ordered Cd₀.₆Hg₀.₄Te [Imm2, no. 44] / DFT-PBEsol / softest optical mode frequency at q = 0 (negative if unstable): 21.02 cm-1
PdNiSn4 [P4/mmm] / MACE-MPA-0 (machine-learned potential) / softest optical mode frequency at q = 0 (negative if unstable): 60.11 cm-1
Ti₂CuH₂ [I4/mmm, no. 139] / DFT-PBEsol / softest optical mode frequency at q = 0 (negative if unstable): 163.9 cm-1
Mo2S2SeTe [Cm] / MACE-MPA-0+D3(BJ) (machine-learned potential) / softest optical mode frequency at q = 0 (negative if unstable): 20.71 cm-1
Pt₂Pd₇ [P-31m, no. 162] / DFT-PBEsol / softest optical mode frequency at q = 0 (negative if unstable): 83.47 cm-1
Ba₂In₂Bi₂P [C2/m, no. 12] / PET-OMAD-S (machine-learned potential) / softest optical mode frequency at q = 0 (negative if unstable): 31.27 cm-1
Y₆AuSe₅ [C2/m, no. 12] / DFT-PBEsol / softest optical mode frequency at q = 0 (negative if unstable): 75.05 cm-1
Sc₃RhIn₃Sn₂ [P-62m, no. 189] / DFT-PBEsol / softest optical mode frequency at q = 0 (negative if unstable): 71.55 cm-1